{"formula": "Mg2NBr", "sg": "R-3m", "xc": "LDA", "hole mass (harmonic mean over directions) [m_e]": 0.543, "shear modulus (Hill average) [GPa]": 56.84, "Young's modulus (Hill average) [GPa]": 140.3, "elastic constant C11 [GPa]": 217.1, "elastic constant C12 [GPa]": 47.15}
{"formula": "Ba2SrCaSe4", "sg": "P2/m", "xc": "r²SCAN", "hole mass (harmonic mean over directions) [m_e]": 0.534}
{"formula": "BTeF", "sg": "P3m1", "xc": "LDA", "remark": "doubtful", "hole mass (harmonic mean over directions) [m_e]": 0.267}
{"formula": "MgBeSe2", "sg": "I-42d", "xc": "GGA-PBEsol", "hole mass (harmonic mean over directions) [m_e]": 0.471, "shear modulus (Hill average) [GPa]": 26.92, "Young's modulus (Hill average) [GPa]": 70.46, "elastic constant C11 [GPa]": 93.57, "elastic constant C12 [GPa]": 47.98, "elastic constant C13 [GPa]": 50.58}
{"formula": "CuCd2InS4", "sg": "I-42m", "xc": "r²SCAN", "hole mass (harmonic mean over directions) [m_e]": 0.393}
{"formula": "PNbO4", "sg": "Cmcm", "xc": "r²SCAN", "hole mass (harmonic mean over directions) [m_e]": 1.718}
{"formula": "Mg2BeHgZn2Te6", "sg": "C2", "xc": "LDA", "hole mass (harmonic mean over directions) [m_e]": 0.247}
{"formula": "Sc2GaCu3O6", "sg": "C2/m", "xc": "MS-B86bl", "remark": "doubtful", "hole mass (harmonic mean over directions) [m_e]": 2.826}
{"formula": "Na4SrP2", "sg": "R-3m", "xc": "optB88-vdW", "hole mass (harmonic mean over directions) [m_e]": 0.681}
{"formula": "NaInGeO4", "sg": "I-4", "xc": "GGA-PBEsol", "remark": "doubtful", "hole mass (harmonic mean over directions) [m_e]": 6.059}
{"formula": "Co4P4Se3S", "sg": "R3", "xc": "GGA-PBEsol", "hole mass (harmonic mean over directions) [m_e]": 0.424, "shear modulus (Hill average) [GPa]": 123.6, "Young's modulus (Hill average) [GPa]": 296.3, "highest zone-centre vibration of the computed cell [cm⁻¹]": 420.5, "energy of mixing from CoPS and CoPSe in the P213 structure [meV/atom]": 11.52, "Poisson's ratio (Hill average)": 0.199}
{"formula": "half-Heusler NbIrGe", "xc": "r²SCAN", "hole mass (harmonic mean over directions) [m_e]": 0.650, "shear modulus (Hill average) [GPa]": 84.65, "Young's modulus (Hill average) [GPa]": 223.5, "elastic constant C11 [GPa]": 291.6, "elastic constant C12 [GPa]": 164.9}